Calculated properties

When an O atom (bonded to 2 In and 2 Zn; 3.05 Å from the defect) at an O vacancy holding one H (charge +1; as H on metal; the missing O was bonded to 4 In; nearest metals In at 2.1 Å, In at 2.2 Å, In at 2.4 Å, In at 2.7 Å and Zn at 3.0 Å) in amorphous phase of In-Ga-Zn-O with 2:1:3 cation stoichiometry is calculated with r2SCAN (remark: not checked against measurements; a learned potential made the glass; without the cell's charged background, about 0.2 eV higher per unit of positive charge; with the core hole its sign may differ), the ΔEB(O 1s, initial state) with respect to the pristine-film O average is -0.26 eV and the initial-state O 1s core-level shift (CLS) from the same atom's binding energy in the pristine structure is 0.19 eV.
When an O atom (bonded to 1 In and 2 Ga; 3.36 Å from the defect) at an O vacancy (charge +2; the missing O was bonded to 2 In and 2 Ga; nearest metals Ga at 2.2 Å, In at 2.4 Å, In at 2.5 Å, Ga at 3.0 Å and Ga at 3.3 Å) in amorphous In-Ga-Zn oxide (In:Ga:Zn = 2:3:1) is calculated with r2SCAN (remark: not checked against measurements; a learned potential made the glass; without the cell's charged background, about 0.2 eV higher per unit of positive charge; with the core hole its sign may differ), the ΔEB(O 1s, initial state) with respect to the pristine-film O average is -0.68 eV and the initial-state O 1s core-level shift (CLS) from the same atom's binding energy in the pristine structure is -0.14 eV.
When an O atom (bonded to 2 Ga and 1 Zn; 3.91 Å from the defect) at interstitial H (charge -1; as a hydroxyl; nearest metals Zn at 2.5 Å, In at 2.5 Å, Zn at 2.5 Å, In at 2.6 Å and Zn at 2.6 Å) in amorphous InGaZnO4 quenched at 3 K/ps is calculated with r2SCAN (remark: not checked against measurements; a learned potential made the glass; it may ionize in a larger cell; metals trap two of the electrons, and in HSE06 such forms are almost never as stable as charge +1; includes a lasting rearrangement of the glass; without the cell's charged background, about 0.2 eV higher per unit of positive charge; with the core hole its sign may differ), the ΔEB(O 1s, initial state) with respect to the pristine-film O average is 0.47 eV and the initial-state O 1s core-level shift (CLS) from the same atom's binding energy in the pristine structure is -0.31 eV.
When an O atom (bonded to 2 In and 1 Ga; 2.94 Å from the defect) at an O vacancy holding one H (charge -1; as H on metal; the missing O was bonded to 4 In; nearest metals In at 2.0 Å, In at 2.2 Å, In at 2.4 Å, In at 2.6 Å and Ga at 3.4 Å) in amorphous In-Ga oxide (In:Ga = 2:1) is calculated with r2SCAN (remark: not checked against measurements; a learned potential made the glass; it may ionize in a larger cell; metals trap two of the electrons, and in HSE06 such forms are almost never as stable as charge +1; includes a lasting rearrangement of the glass; without the cell's charged background, about 0.2 eV higher per unit of positive charge; with the core hole its sign may differ), the ΔEB(O 1s, initial state) with respect to the pristine-film O average is -0.30 eV and the initial-state O 1s core-level shift (CLS) from the same atom's binding energy in the pristine structure is 0.06 eV.
When an O atom (bonded to 3 Ga and 1 Zn; 2.62 Å from the defect) (the higher in shift of 2 such) at an O vacancy holding two H (charge 0; as two H on metals; the missing O was bonded to 2 Ga and 1 Zn; nearest metals Ga at 1.7 Å, Ga at 1.9 Å, Zn at 2.0 Å, Zn at 3.0 Å and Ga at 3.1 Å) in amorphous gallium-zinc oxide (2:1 Ga:Zn) is calculated with r2SCAN (remark: not checked against measurements; a learned potential made the glass; with the core hole its sign may differ), the ΔEB(O 1s, initial state) with respect to the pristine-film O average is 0.34 eV and the initial-state O 1s core-level shift (CLS) from the same atom's binding energy in the pristine structure is 0.09 eV.
When an O atom (bonded to 3 Ga; 3.05 Å from the defect) at an O vacancy (charge +2; the missing O was bonded to 3 Ga; nearest metals Ga at 2.4 Å, Ga at 2.5 Å, Ga at 2.7 Å, Ga at 3.1 Å and Ga at 3.7 Å) in Ga2O3 (amorphous) is calculated with r2SCAN (remark: not checked against measurements; a learned potential made the glass; includes a lasting rearrangement of the glass; without the cell's charged background, about 0.2 eV higher per unit of positive charge; with the core hole its sign may differ), the ΔEB(O 1s, initial state) with respect to the pristine-film O average is 0.12 eV and the initial-state O 1s core-level shift (CLS) from the same atom's binding energy in the pristine structure is 0.17 eV.
We ran r2SCAN on an O atom (bonded to 1 Ga and 2 Zn; 3.56 Å from the defect) at interstitial H (charge -1; as a hydroxyl; nearest metals Ga at 2.4 Å, Zn at 2.4 Å, Zn at 2.5 Å, Zn at 2.6 Å and Zn at 2.7 Å) in amorphous gallium-zinc oxide (1:2 Ga:Zn) (remark: not checked against measurements; a learned potential made the glass; metals trap two of the electrons, and in HSE06 such forms are almost never as stable as charge +1; without the cell's charged background, about 0.2 eV higher per unit of positive charge; with the core hole its sign may differ) and found that its ΔEB(O 1s, initial state) with respect to the pristine-film O average is -0.10 eV and its initial-state O 1s core-level shift (CLS) from the same atom's binding energy in the pristine structure is -0.39 eV.
When an O atom (bonded to 2 Ga and 2 Zn; 3.59 Å from the defect) at an O vacancy holding one H (charge -1; as H on metal; the missing O was bonded to 2 Ga and 1 Zn; nearest metals Zn at 1.7 Å, Ga at 1.9 Å, Zn at 2.5 Å, Zn at 3.0 Å and Ga at 3.1 Å) in amorphous gallium-zinc oxide (1:1 Ga:Zn) is calculated with r2SCAN (remark: not checked against measurements; a learned potential made the glass; metals trap two of the electrons; includes a lasting rearrangement of the glass; without the cell's charged background, about 0.2 eV higher per unit of positive charge; with the core hole its sign may differ), the ΔEB(O 1s, initial state) with respect to the pristine-film O average is 0.38 eV and the initial-state O 1s core-level shift (CLS) from the same atom's binding energy in the pristine structure is -0.08 eV.
We ran r2SCAN on an O atom (bonded to 1 In, 1 Ga and 1 Zn; 3.73 Å from the defect) at interstitial H (charge +1; as a hydroxyl; nearest metals Ga at 2.3 Å, In at 2.6 Å, Ga at 2.8 Å, Ga at 2.8 Å and Ga at 2.9 Å) in amorphous In-Ga-Zn oxide (In:Ga:Zn = 1:2:1) (remark: not checked against measurements; a learned potential made the glass; without the cell's charged background, about 0.2 eV higher per unit of positive charge; with the core hole its sign may differ) and found that its ΔEB(O 1s, initial state) with respect to the pristine-film O average is -0.51 eV and its initial-state O 1s core-level shift (CLS) from the same atom's binding energy in the pristine structure is 0.18 eV.
We ran r2SCAN on an O atom (neighbours In at 2.05 Å (which has 4 O), In at 2.28 Å (6 O), In at 2.29 Å (6 O), In at 2.56 Å (7 O); 3.61 Å from the defect) at an O vacancy holding two H (charge 0; as two H on metals; the missing O was bonded to 3 In and 1 Ga; nearest metals In at 1.9 Å, In at 2.1 Å, Ga at 2.4 Å, In at 2.5 Å and In at 3.9 Å) in amorphous indium-gallium oxide (1:1 In:Ga) (remark: not checked against measurements; a learned potential made the glass; with the core hole its sign may differ) and found that its ΔEB(O 1s, initial state) with respect to the pristine-film O average is 0.00 eV and its initial-state O 1s core-level shift (CLS) from the same atom's binding energy in the pristine structure is 0.43 eV.
We ran r2SCAN on an O atom (bonded to 2 In, 1 Ga and 1 Zn; 3.98 Å from the defect) at interstitial H (charge +1; as a hydroxyl; nearest metals Ga at 2.4 Å, In at 2.6 Å, Ga at 2.7 Å, Ga at 3.1 Å and Ga at 3.2 Å) in amorphous phase of In-Ga-Zn-O with 3:2:1 cation stoichiometry (remark: not checked against measurements; a learned potential made the glass; includes a lasting rearrangement of the glass; without the cell's charged background, about 0.2 eV higher per unit of positive charge; with the core hole its sign may differ) and found that its ΔEB(O 1s, initial state) with respect to the pristine-film O average is -0.22 eV and its initial-state O 1s core-level shift (CLS) from the same atom's binding energy in the pristine structure is 0.17 eV.
We ran r2SCAN on an O atom (bonded to 3 Ga; 3.81 Å from the defect) at interstitial H (charge -1; as a hydroxyl; nearest metals Ga at 2.4 Å, Ga at 2.5 Å, Ga at 2.5 Å, Ga at 2.7 Å and Ga at 2.8 Å) in amorphous indium-gallium oxide (1:5 In:Ga) (remark: not checked against measurements; a learned potential made the glass; metals trap two of the electrons, and in HSE06 such forms are almost never as stable as charge +1; without the cell's charged background, about 0.2 eV higher per unit of positive charge; with the core hole its sign may differ) and found that its ΔEB(O 1s, initial state) with respect to the pristine-film O average is 0.03 eV and its initial-state O 1s core-level shift (CLS) from the same atom's binding energy in the pristine structure is 0.03 eV.
When an O atom (bonded to 2 Ga and 1 Zn; 3.08 Å from the defect) at an O vacancy with one H 2.5 Å away (charge +1; as H on metal; the missing O was bonded to 3 Ga; the metals nearest to the vacant site are Ga at 1.8 Å, Ga at 2.2 Å, Ga at 2.3 Å, Zn at 2.8 Å and Ga at 3.1 Å) in amorphous phase of In-Ga-Zn-O with 1:4:1 cation stoichiometry is calculated with r2SCAN (remark: not checked against measurements; a learned potential made the glass; without the cell's charged background, about 0.2 eV higher per unit of positive charge; with the core hole its sign may differ), the ΔEB(O 1s, initial state) with respect to the pristine-film O average is 0.13 eV and the initial-state O 1s core-level shift (CLS) from the same atom's binding energy in the pristine structure is -0.12 eV.
When an O atom (bonded to 2 In and 1 Ga; to 3 In and 1 Ga without the defect; 3.86 Å from the defect) at an O vacancy (charge 0; the missing O was bonded to 4 In; nearest metals In at 1.5 Å, In at 1.9 Å, In at 2.4 Å, In at 2.6 Å and In at 3.7 Å) in amorphous phase of In-Ga-Zn-O with 10:1:1 cation stoichiometry is calculated with r2SCAN (remark: not checked against measurements; a learned potential made the glass; includes a lasting rearrangement of the glass; with the core hole its sign may differ), the ΔEB(O 1s, initial state) with respect to the pristine-film O average is -0.37 eV and the initial-state O 1s core-level shift (CLS) from the same atom's binding energy in the pristine structure is -0.31 eV.
We ran r2SCAN on an O atom (bonded to 3 In and 1 Zn; 3.24 Å from the defect) at an O vacancy holding two H (charge +2; as one H on metal and a hydroxyl; the missing O was bonded to 3 In; nearest metals In at 2.0 Å, In at 2.3 Å, In at 2.7 Å, Zn at 2.8 Å and In at 3.5 Å) in amorphous indium-zinc oxide (5:1 In:Zn) (remark: not checked against measurements; a learned potential made the glass; without the cell's charged background, about 0.2 eV higher per unit of positive charge; with the core hole its sign may differ) and found that its ΔEB(O 1s, initial state) with respect to the pristine-film O average is 0.54 eV and its initial-state O 1s core-level shift (CLS) from the same atom's binding energy in the pristine structure is 0.19 eV.